According to r2SCAN+rVV10, the (103) face of Cu₂MgSnTe₄ in I4̄ (Te termination above Mg) has a WF of 4.67 eV.